Crystal & Symmetry & Functional & Real permittivity ε′ at 633 nm & Im(ε) at 633 nm \\
\hline
Y$_2$MgCu & Cmcm & r²SCAN & -2.8 & 16 \\
Mn$_2$Ni & I4$_1$/amd & r²SCAN & 5.9 & 33 \\
Nb4Ni2C & Fd-3m & r²SCAN & 2.9 & 24 \\
SrCaPdAl & R3m & r2SCAN+rVV10 & -8.8 & 4.8 \\